DFT results

formula & space group & theory & remark & largest paramagnetic-state d-shell local moment at long times [μB] & max. d-shell μ_inst [μB] \\
\hline
Cu2MgMnS4 & I-42m, #121 & PBEsol+DMFT & doubtful: differences from other cells or methods may come from unequal k-meshes, smearings or other settings & 3.575 & 3.788 \\